At the rev-vdW-DF2 level, Cu substituting for In in free-standing monolayer InSe (remark: such values missed their lab check) shows a transition level above valence band (0/-1) of 1.21 eV, a transition level below conduction band (0/-1) of 0.25 eV, a transition level relative to the vacuum level (0/-1) of -4.95 eV, a transition level above valence band (-1/-2) of 2.04 eV, a transition level below conduction band (-1/-2) of -0.58 eV and a transition level relative to the vacuum level (-1/-2) of -4.12 eV. According to r2SCAN meta-GGA, a niobium atom occupying a silicon lattice site in β-Si₃N₄ (M_tot = 0 μ_B at q = -3, M_tot = 1 μ_B at q = -4, metastable state at q = -3) (remark: one charge is never the lowest (negative U); an unsure charge correction; this method missed its lab check) has a transition level above valence band (-3/-4) of 4.37 eV and a transition level below conduction band (-3/-4) of 0.62 eV. At the r2SCAN meta-GGA level, an iridium atom occupying a silicon lattice site in zinc-blende SiGe (chemically ordered alloy, most stable configuration at every charge state) (remark: the same atoms are lower as another defect; the spin is unsure; not checked against measurements) shows a transition level above valence band (0/-1) of 0.73 eV, a pressure coefficient of the transition level's height above the valence band (0/-1) of -3 meV/GPa and a pressure coefficient of the transition level's depth below the conduction band (0/-1) of -15 meV/GPa. According to G0W0 from r²SCAN + r²SCAN relaxation energies, a ruthenium atom occupying a lanthanum lattice site in hexagonal La₂O₃ (P-3m1, trigonal) (remark: less sure for a partly filled d or f shell; r2SCAN misplaces the host's 4f levels; the host's gap may be too narrow; not converged with the cell's size; not checked against measurements) has a transition level above valence band (-2/-3) of 4.27 eV. At the r²SCAN with HSE06 band edges + a hydrogenic model with r²SCAN's band mass level, a selenium atom occupying a silicon lattice site in FeSi-type RuSi (P2₁3, cubic) (remark: an unsure finite-size correction; spin-orbit coupling matters here, and is left out; a level near a band edge may be too shallow; this method missed its lab check) shows a transition level above valence band (+2/+1) of 0.70 eV, a transition level below conduction band (+2/+1) of 0.05 eV, a transition level above valence band (+1/0) of 0.73 eV and a transition level below conduction band (+1/0) of 0.01 eV. At the DD-r²SCAN level, a vacancy of O in wurtzite ZnO (P63mc) (net spin 0 μB at charge +2 and 1 μB at charge +1) (remark: one charge is never the lowest (negative U)) shows a transition level above valence band (+2/+1) of 2.40 eV and a transition level below conduction band (+2/+1) of 0.95 eV. According to HSE06 hybrid DFT, a selenium atom occupying an oxygen lattice site in monoclinic InGaZnO₄ (P2/m, monoclinic) (cation-ordered structure, O site coordinated by 2 Ga + 2 Zn (mean distance 2.03 Å), total magnetic moment 0 μB for q = +2 and 1 μB for q = +1) (remark: one charge is never the lowest (negative U)) has a transition level above valence band (+2/+1) of 1.38 eV and a transition level below conduction band (+2/+1) of 1.63 eV. According to DD-r²SCAN, Tc on Si's site in diamond cubic Si (Fd-3m) (in its lowest form at each charge) has a transition level above valence band (0/-1) of 0.42 eV, a pressure coefficient of the transition level's height above the valence band (0/-1) of -10 meV/GPa and a pressure coefficient of the transition level's depth below the conduction band (0/-1) of -7 meV/GPa. Experiment gives Si (Fd-3m) a defect level below the conduction band of 0.07 eV (for Tc, acceptor). At the rev-vdW-DF2 level, S on Zr's site in free-standing monolayer 1T-ZrS2 (remark: an unsure charge correction; such values missed their lab check) shows a transition level above valence band (+2/0) of -0.33 eV, a transition level below conduction band (+2/0) of 1.47 eV and a transition level relative to the vacuum level (+2/0) of -6.92 eV. According to DD-RSH-CAM, a chromium atom occupying an indium lattice site in InSb (remark: an unsure finite-size correction; spin-orbit coupling matters here, and is left out; may be too deep; less sure for a partly filled d or f shell; this method missed its lab check) has a transition level above valence band (0/-1) of 0.17 eV and a transition level below conduction band (0/-1) of 0.26 eV. When InSb (zincblende, F-43m) is measured, the defect level above the valence band is 0.07 eV (for Cr, acceptor). According to DD-RSH-CAM, a chlorine interstitial in MgO (remark: a lower state may be missing; the guest may have taken a host atom's site; the host's gap may be too wide; this method missed its lab check) has a transition level above valence band (+1/-1) of 5.94 eV and a transition level below conduction band (+1/-1) of 2.59 eV. According to r²SCAN with HSE06 band edges, a cobalt atom occupying a titanium lattice site in cubic SrTiO₃ (Pm-3m, cubic) (remark: not converged with the cell's size; less sure for a partly filled d or f shell; a charge may not be stable; the host's gap is unsure; this method missed its lab check) has a transition level above valence band (-2/-3) of 3.22 eV and a transition level below conduction band (-2/-3) of 0.11 eV. At the dielectric-dependent range-separated hybrid r²SCAN level, O substituting for Te in free-standing monolayer GaTe (remark: depends on the cell's size; such values missed their lab check) shows a transition level above valence band (0/-1) of 2.54 eV, a transition level below conduction band (0/-1) of 0.29 eV and a transition level relative to the vacuum level (0/-1) of -3.55 eV. According to r²SCAN with HSE06 band edges, a zinc interstitial in C-type Y₂O₃ (remark: a lower state may be missing; a charge may not be stable; the host's gap may be too narrow) has a transition level above valence band (0/-1) of 4.92 eV and a transition level below conduction band (0/-1) of 0.73 eV. According to DD-r²SCAN, interstitial carbon in zinc-blende SiC (energetically preferred configuration in each charge state) (remark: not checked against measurements) has a transition level above valence band (+2/+1) of 1.11 eV, a pressure coefficient of the transition level's height above the valence band (+2/+1) of 4 meV/GPa and a pressure coefficient of the transition level's depth below the conduction band (+2/+1) of -6 meV/GPa. At the HSE06 hybrid DFT level, a ruthenium atom occupying a zirconium lattice site in monoclinic ZrO₂ (P2₁/c, monoclinic) (remark: less sure for a partly filled d or f shell; a charge may not be stable; the host's gap may be too narrow) shows a transition level above valence band (-2/-4) of 5.03 eV and a transition level below conduction band (-2/-4) of 0.23 eV. At the DD-RSH-CAM level, Sb on Ba's site in tetragonal BaTiO3 (P4mm) (remark: the perfect host is probably unstable at 0 K) shows a transition level above valence band (+3/+1) of 1.12 eV and a transition level below conduction band (+3/+1) of 3.23 eV. According to HISS, a nitrogen interstitial in alpha-quartz SiO₂ (P3₂21, trigonal) (overall spin moment 0 μB when the defect charge is +1, 1 μB when it is 0) (remark: this method missed its lab check) has a transition level above valence band (+1/0) of 2.87 eV and a transition level below conduction band (+1/0) of 6.10 eV. According to r²SCAN+rVV10, an adatom of F on free-standing monolayer GaS (remark: the same atoms are lower as another defect; such values missed their lab check) has a transition level above valence band (+1/0) of 1.06 eV, a transition level below conduction band (+1/0) of 1.74 eV, a transition level relative to the vacuum level (+1/0) of -5.43 eV, a transition level above valence band (0/-1) of 1.64 eV, a transition level below conduction band (0/-1) of 1.16 eV and a transition level relative to the vacuum level (0/-1) of -4.85 eV. According to HISS, a bromine atom occupying an oxygen lattice site in alpha-Al₂O₃ (R-3c, rhombohedral) (M_tot = 1 μ_B at q = +2, M_tot = 0 μ_B at q = +1, metastable state at q = +1) (remark: one charge is never the lowest (negative U); this method missed its lab check) has a transition level above valence band (+2/+1) of 1.51 eV and a transition level below conduction band (+2/+1) of 7.93 eV. According to dielectric-dependent range-separated hybrid r²SCAN, C interstitial impurity inside a free-standing octahedral (1T) HfS₂ monolayer (remark: the same atoms are lower as another defect; such values missed their lab check) has a transition level above valence band (0/-1) of 2.85 eV, a transition level below conduction band (0/-1) of 0.20 eV, a transition level relative to the vacuum level (0/-1) of -4.64 eV, a transition level above valence band (+2/0) of 1.16 eV, a transition level below conduction band (+2/0) of 1.89 eV and a transition level relative to the vacuum level (+2/0) of -6.33 eV. At the HISS level, a carbon interstitial in AlN (M_tot = 1 μ_B at q = -1, M_tot = 0 μ_B at q = -2, metastable state at q = -2) (remark: this method missed its lab check) shows a transition level above valence band (-1/-2) of 5.22 eV and a transition level below conduction band (-1/-2) of 1.39 eV. At the HISS level, a sulfur atom occupying an oxygen lattice site in monoclinic HfO₂ (P2₁/c, monoclinic) (3-coordinate O site, mean O–Hf bond length 2.08 Å, spin-only moments 0 μB (charge +6) and 1 μB (charge +5), charge +5 in a higher-lying local minimum) (remark: it has rearranged away from the named sites; the same atoms are lower as another defect; one charge is never the lowest (negative U); an unsure charge correction; this method missed its lab check) shows a transition level above valence band (+6/+5) of 3.53 eV and a transition level below conduction band (+6/+5) of 3.05 eV. According to DD-RSH-CAM, a nitrogen interstitial in orthorhombic HfZrO₄ (Cmmm, orthorhombic) (remark: a lower state may be missing; a charge may not be stable; this method missed its lab check) has a transition level above valence band (+2/+1) of 2.57 eV, a transition level below conduction band (+2/+1) of 3.88 eV, a transition level above valence band (+1/0) of 2.76 eV and a transition level below conduction band (+1/0) of 3.69 eV.